ωB97M-V with measured sublimation enthalpies predicts that the reaction Ru(hfac)2(CO)2(g) + 2 AlH3(N(CH3)3)(g) → Ru(s) + 2 AlH2(hfac)(g) + 2 N(CH3)3(g) + 2 CO(g) + H2(g) (hfac: hexafluoroacetylacetonate) (remark: this method missed its lab check) has a reaction enthalpy ΔH at T = 298 K of -1.12 eV. r2SCAN on r2SCAN+rVV10 geometries predicts that an O atom (in C8H24N4O3Ta; bonded to 2 O) of the adsorbed product of the step O-Ta(NMe2)4* + O3 → O-Ta(NMe2)3(NMeCH2-OOOH)* (earlier: Ta(NMe2)5 binds at O-H and loses NMe2 as HNMe2) on α-cristobalite SiO2(101) surface with 4.9 single silanol groups per nm² (coverage 0.61 × 10¹⁴ cm⁻²) (remark: the product may have lower forms; less sure, as electrons probably drifted into a level that the hole pulls down) has a q_Bader(O) with the core hole (hole charge included) of -0.01 e and a Bader electrons gained by the adsorbate upon core-hole creation (overestimates the charge transfer) of 0.10.